Q: What does HSE06 ΔSCF on r²SCAN+rVV10 geometries give for a surface Ge atom (bonded to 3 Ge, and to Al of the adsorbate; 0.3 Å below the adsorbate-free surface's top heavy atom) beside intact adsorbed AlMe2Cl on p(2×2) asymmetric-dimer reconstruction of clean Ge(100) (coverage 0.78 per nm²) (remark: its lab check passed, but had no case like this; a 3p hole stands in for the 3d one; at best metastable, as a reacted form is lower)?
A: The E_B(Ge 3d5/2) (adsorbate-free surface E_vac = 0, calibrated to one experimental line) is 33.57 eV and the XPS chemical shift of Ge 3d5/2 from the substrate component is -0.25 eV.

Task: estimate the HSE06 ΔSCF on r²SCAN+rVV10 geometries result for a surface Ge atom (bonded to 2 Si and Ge, and to Cl of the adsorbate; 0.5 Å below the adsorbate-free surface's top heavy atom) beside reacted ClF3 (split into Cl (on Ge) and 3 × F (on Si)) on adsorbate-free (100) surface of Si0.5Ge0.5 with p(2×2)-ordered tilted dimers (coverage 0.82 per nm²) (remark: one random arrangement of the alloy; a 3p hole stands in for the 3d one; other products may be lower).
Answer: E_B(Ge 3d5/2) (adsorbate-free surface E_vac = 0, calibrated to one experimental line) 34.54 eV and XPS chemical shift of Ge 3d5/2 from the substrate component 0.61 eV